First-principles data

r2SCAN+rVV10 predicts that CsRbS2 (No. 62) has a smallest sulfur–sulfur separation d_min of 2.12 Å, a first-neighbor distance r(Rb–S) of 3.30 Å and a first-neighbor distance r(Cs–S) of 3.45 Å.
DFT (r2SCAN) predicts that Sr2Ir4GeAs3 (No. 115) has a first-neighbor distance r(Ir–As) of 2.47 Å, a first-neighbor distance r(Ir–Ge) of 2.48 Å and a first-neighbor distance r(Sr–As) of 3.26 Å.
DFT (r2SCAN) gives Mn2AuSe4 (No. 12) a first-neighbor distance r(Au–Se) of 2.40 Å and a first-neighbor distance r(Mn–Se) of 2.49 Å.
r2SCAN+rVV10 predicts that ZnGa2Te2Se2 (No. 5) has a first-neighbor distance r(Ga–Se) of 2.44 Å, a first-neighbor distance r(Zn–Se) of 2.49 Å and a first-neighbor distance r(Ga–Te) of 2.60 Å.
DFT (r2SCAN) gives Ca6N3I2Br (No. 164) a first-neighbor distance r(Ca–N) of 2.49 Å, a first-neighbor distance r(Ca–Br) of 3.10 Å and a first-neighbor distance r(Ca–I) of 3.28 Å.
r2SCAN+rVV10 gives Mo3Te2Se2S2 (P3m1) a first-neighbor distance r(Mo–S) of 2.44 Å, a first-neighbor distance r(Mo–Se) of 2.53 Å and a first-neighbor distance r(Mo–Te) of 2.69 Å.
DFT (r2SCAN) gives MgCuGa2 (R3m) a first-neighbor distance r(Cu–Ga) of 2.44 Å and a first-neighbor distance r(Mg–Cu) of 2.64 Å.
DFT (r2SCAN) predicts that ScHf2Zr3 (No. 189) has a first-neighbor distance r(Hf–Zr) of 3.15 Å and a first-neighbor distance r(Sc–Zr) of 3.18 Å.